Simulation summary

We ran HSE06 on a Ga vacancy containing extra H near the interface of amorphous HfO$_{2}$ on amorphous InGa$_{3}$Zn$_{2}$O$_{8}$ (distance from interface 1 into the amorphous InGa$_{3}$Zn$_{2}$O$_{8}$: 3.0 Å) (remark: one site in one model; the defect moves or rebonds away from this site; includes a wider rearrangement of the stack; the passivant doesn't stay bonded at the defect; an unsure charge correction; not checked against measurements) and found that its binding energy (positive if bound) relative to interstitial H 4.9 Å into the amorphous InGa3Zn2O8 (Fermi level at the VBM of amorphous InGa3Zn2O8) is 0.84 eV.